When the (100) surface of ordered In0.4Ga0.6As0.4Sb0.6 (No. 44) (8.6-Å-thick slab) is calculated with r2SCAN meta-GGA, the ionisation energy is 4.7 eV.